Computed values

As12Ca12Cu11Rh [P-62m, no. 189] was studied in HSE, where its energy of formation equals -0.92 eV per atom.
Within r2SCAN+rVV10, Hf3SeTe [P4/mmm, no. 123] is found to have a net moment of 0.00 μB per atom.
Within r2SCAN+rVV10, Ag2CdGeSe4(110) [I-4, no. 82] (remark: perhaps lowered by a distortion) is found to have a surface energy of 0.52 J/m².
Within r²SCAN, PdTe15Zn15 [Pmn21, no. 31] is found to have a shear modulus of 23 GPa and a Young's modulus of 60 GPa.
The (210) surface of FeCuAl2 [Fm-3m] was studied in r²SCAN, where its surface energy equals 1.83 J/m².
TaTc2Zr [Fm-3m, no. 225] was studied in r²SCAN, where its density equals 11.65 g/cm³, its cohesive energy equals 7.04 eV/atom and its states at Fermi level equals 0.77 per eV per atom.
Bi3Cd2Sr2 [C2/m, no. 12] was studied in r2SCAN+rVV10, where its density equals 7.47 g/cm³, its energy above competing phases equals 2 meV/atom, its cohesive energy equals 2.68 eV/atom and its states at Fermi level equals 0.01 per eV per atom.
AsCuMgO4(101) [Cmcm, no. 63] was studied in r²SCAN, where its work function equals 4.95 eV.
ScGeSe [P-3m1] was studied in HSE06+D3, where its computed band gap equals 0.00 eV.
Within r²SCAN, LiCdAl3Si3O12 [P-3] is found to have a bulk modulus of 104 GPa.
Within r²SCAN, IrLaO3ScSiSr(001) [P4/nmm, no. 129] is found to have a work function of 1.21 eV.
Within r²SCAN, B4Mo2V [Immm, no. 71] is found to have a volume of 9.2 Å³ per atom.
Within HSE, In4S6Se2Sn [Pmma, no. 51] is found to have a computed least direct gap of 1.57 eV.
Within r²SCAN, CeN6ZnZr3 [Cmc21, no. 36] is found to have a shear modulus of 97 GPa and a Young's modulus of 248 GPa.
Ga3Ge2O14SbSr3 [P321, no. 150] was studied in r²SCAN, where its shear modulus equals 47 GPa and its Young's modulus equals 122 GPa.
Within r²SCAN, Ga2O6SiSr [P21/c, no. 14] is found to have a density of 4.97 g/cm³, an energy above competing phases of 33 meV/atom and a cohesive energy of 5.57 eV/atom.
Within r2SCAN+rVV10, the (012) surface of Cs2AgAsTe4 [Fddd] is found to have a surface energy of 0.25 J/m².
ClO4Sr2V [Pbcm, no. 57] was studied in r²SCAN, where its density equals 3.83 g/cm³ and its cohesive energy equals 5.74 eV/atom.
Within r²SCAN, Co9GeSi2 [Pmmn, no. 59] is found to have a volume of 10.9 Å³ per atom.
B2HoNi2 [C2/c, no. 15] was studied in r²SCAN, where its shear modulus equals 74 GPa and its Young's modulus equals 195 GPa.
Ni18Sb17Si [Cm, no. 8] was studied in r²SCAN, where its energy of formation equals -0.23 eV per atom.
La2NP [R-3m, no. 166] was studied in HSEsol, where its density equals 6.05 g/cm³ and its energy above competing phases equals 133 meV/atom.
Within r2SCAN+U, scaled to measurement, forsterite (magnesium orthosilicate) [Pnma, no. 62] is found to have an energy of Mn²⁺'s emission from r2SCAN+U of 1.92 eV.
HfInIrRu(331) [F-43m, no. 216] was studied in r²SCAN, where its surface energy equals 2.38 J/m².